Compound & Symmetry & Case & Functional & Result & observed \\
\hline
LiAs$_{3}$O$_{8}$ & C2/c & - & r²SCAN+rVV10 & bulk modulus K 185 GPa & - \\
NaLa3CdO6 & R-3c & - & r2SCAN & cell volume per atom 14.9 Å³ per atom & - \\
Rb2TiO2(OH)2 & C2/c & (011) surface & r2SCAN & surface energy σ 0.24 J/m^2 & - \\
VB$_{3}$ & P6$_{3}$/mmc & - & r2SCAN & magnetic moment 0.00 Bohr magnetons per atom & - \\
Ti4Ni3Pd9 & P-6m2 & - & r2SCAN & formation enthalpy -0.57 eV/atom & - \\
Ti$_{2}$CrFeLa$_{2}$Ba$_{2}$O$_{12}$(100) & Pm & - & r2SCAN & surface energy σ 1.26 J/m^2 & - \\
Ga$_{3}$Ir$_{2}$Ta$_{10}$ & Pnnm & neutral Ga vacancy (VGa) & r2SCAN & vacancy-induced change in total magnetic moment 0.00 Bohr magnetons & - \\
Ag & P4$_{1}$32 & - & r²SCAN+rVV10 & bulk modulus K 107 GPa & Ag (fcc, Fm-3m): bulk modulus = 104 GPa (293 K, adiabatic) \\